| Compound | Functional | Result |
|---|---|---|
| Fm-3m NaH(100) on Pnma Ba3GeO(010) | r2SCAN+rVV10 with HSE06 band edges | valence-band offset (NaH minus Ba3GeO) -2.87 eV; conduction-band offset (NaH minus Ba3GeO) 1.45 eV |
| R-3m NaHF2(01-12) on Ia-3 Sc2O3(100), fit 2 | r2SCAN+rVV10 with HSE06 band edges | valence-band offset (NaHF2 minus Sc2O3) -3.50 eV; conduction-band offset (NaHF2 minus Sc2O3) 0.223 eV |
| lead chloride (001)/Ca2AsI(0001) | r2SCAN+rVV10 with HSE06 band edges | valence-band offset (PbCl2 minus Ca2AsI) -2.98 eV; conduction-band offset (PbCl2 minus Ca2AsI) -0.826 eV |
| tin dioxide (100)/zinc tungstate (010) | r2SCAN+rVV10 with HSE06 band edges | valence-band offset (SnO2 minus ZnWO4) 0.0146 eV; conduction-band offset (SnO2 minus ZnWO4) -1.48 eV |